A neutral Si vacancy in alpha-cristobalite SiO2 (space group P41212) (24-atom cell) was studied in PBE, where its net spin moment of the cell equals 4 μB.
Within PBEsol, a neutral B monovacancy in ordered Cs₀.₅Rb₀.₅BC₇ (space group Cm) (calculated in a cell of 36 atoms) is found to have a net spin moment of the cell of 1 μB and a largest spin moment on one atom of 0.436 μB.
Within vdW-DF-cx, H substituting for O in magnesite (MgCO3) (space group R-3c) (1 in 18) is found to have a net spin moment of the cell of 1 μB and a largest spin moment on one atom of 0.485 μB.
A neutral O monovacancy (next to 2 Al) in Bi₂CoAlO₆ (space group Pmm2) (calculated in a cell of 30 atoms) was studied in rev-vdW-DF2 (remark: not the ground state), where its net spin moment of the cell equals 10 μB and its largest spin moment on one atom equals 2.641 μB.
C at the N position in wurtzite aluminium nitride (space group P6₃mc) (4.17% C doping) was studied in r2SCAN, where its net spin moment of the cell equals 0.998 μB and its largest spin moment on one atom equals 0.315 μB.
Within LDA, I at the S position (next to 1 Pt and 2 Zr) in a sheet of ZrPtS₂Se₂ (25% I doping) (remark: doubtful) is found to have a net spin moment of the cell of 0.061 μB and a largest spin moment on one atom of 0.010 μB.
Within PBE+D3(BJ), a neutral Zn vacancy in Mg3ZnO4 (space group R-3m) (32-atom cell) is found to have a net spin moment of the cell of 2 μB and a largest spin moment on one atom of 0.259 μB.
Within PBEsol, Ge at the In position in zinc-blende indium(III) phosphide (space group F4̄3m) (substitution level 1/27) (remark: doubtful) is found to have a net spin moment of the cell of 0.424 μB and a largest spin moment on one atom of 0.038 μB.
A neutral Ni vacancy in Na2NiAlF7 (space group Imma) (44-atom cell) was studied in r2SCAN (remark: doubtful), where its net spin moment of the cell equals 4 μB and its largest spin moment on one atom equals 1.418 μB.
N at the C position (site 2 of 2) in 4H-carborundum (substitution level 1/16) was studied in revPBE (remark: doubtful), where its net spin moment of the cell equals 0.188 μB and its largest spin moment on one atom equals 0.010 μB.
Within LDA, Co at the Cr position in copper chromium disulfide (CuCrS₂) (space group R3m) (doped with 25% cobalt and biaxially strained by +3% in the (0001) plane) (remark: doubtful: the moment doesn't fit the electron count, so bands are partly filled on this k-mesh) is found to have a net spin moment of the cell of 8.283 μB and a largest spin moment on one atom of 2.556 μB.
A neutral Al vacancy in GaAlO3 (space group R3c) (40-atom cell) was studied in PBEsol, where its net spin moment of the cell equals 3 μB and its largest spin moment on one atom equals 0.339 μB.